Calculated properties

With LAK on r²SCAN geometries, we obtain for an O atom (bonded to 1 In and 3 Zn; to 1 In and 2 Zn without the defect; 3.68 Å from the defect) at interstitial H (charge +1; as a hydroxyl; nearest metals Zn at 2.6 Å, Zn at 2.6 Å, In at 2.8 Å, In at 2.9 Å and Ga at 3.2 Å) in amorphous InGaZnO4 of low density (5.24 g/cm³) (remark: such values missed their lab check; a learned potential made the glass) a ¹⁷O NMR quadrupolar coupling parameter C_Q of 2.36 MHz.